Calculated properties

MS0 gives MnBeZn2O4 in I-42m an average electron effective mass of 0.24 m_0. PBEsol predicts that LaHgO6I in P312 has an average electron effective mass of 0.55 m_0.